Simulation summary

Crystal; Space group; Method; Result
tetragonal CdAu5Li2; I4/mmm, No. 139; r2SCAN meta-GGA; "real part of the relative permittivity at 633 nm -14; imaginary permittivity ε″ at 633 nm 5.7"
monoclinic Rh3GaO6; P2/m, No. 10; r2SCAN meta-GGA; "elastic stiffness constant C44 52.3 GPa; elastic stiffness constant C55 73.0 GPa; elastic stiffness constant C66 60.9 GPa; elastic stiffness constant C15 -19.7 GPa; elastic stiffness constant C25 -8.1 GPa; elastic stiffness constant C35 -3.6 GPa"